Calculated properties

AcNbO4 [I41/a], element: O by harmonic phonons in HSE06 (as a correction to r2SCAN's) → lowest zone-center optical phonon frequency (HSE06, imaginary shown as negative) 84 cm-1, highest Γ-point phonon frequency without LO-TO splitting (HSE06) 835 cm-1, lowest phonon frequency at cell-doubling wavevectors (HSE06, negative if imaginary) 50 cm-1, largest imaginary phonon frequency (HSE06, given as negative, 0 if none) 0 cm-1, maximum phonon frequency (HSE06) 842 cm-1, HSE06 mean phonon frequency ⟨ω⟩ 334 cm-1
TlPbZrTaO6 [R3m, No. 160], element: Zr by harmonic phonons in HSE06 (as a correction to r2SCAN's) → lowest zone-center optical phonon frequency (HSE06, imaginary shown as negative) 50 cm-1, highest Γ-point phonon frequency without LO-TO splitting (HSE06) 853 cm-1, lowest phonon frequency at cell-doubling wavevectors (HSE06, negative if imaginary) 27 cm-1, largest imaginary phonon frequency (HSE06, given as negative, 0 if none) 0 cm-1, maximum phonon frequency (HSE06) 856 cm-1, HSE06 mean phonon frequency ⟨ω⟩ 283 cm-1